Q: What does r2SCAN + spin-orbit coupling give for electrons as charge carriers in Ge5SeS4 (space group C2/m) (remark: The undoped crystal's own electrons and holes change the coefficient by 10 μV/K or more up to 10¹⁹ per cm³ at 300 K, up to 10¹⁹ at 600 K and up to 10²⁰ at 900 K, and the second set's often at heavier doping and lower temperature too. Those values, of which some even have their sign reversed, hang on the gap, and on giving electrons and holes the same relaxation time. r2SCAN usually makes a gap too narrow. HSE06 gives these bands a gap of 0.14 eV)?
A: The thermoelectric power at 900 K and a carrier density of 1e+18 cm⁻³ is 35 uV/K, the thermoelectric power at 900 K and a carrier density of 1e+19 cm⁻³ is -5 uV/K, the thermoelectric power at 900 K and a carrier density of 1e+20 cm⁻³ is -188 uV/K and the thermoelectric power at 900 K and a carrier density of 1e+21 cm⁻³ is -119 uV/K.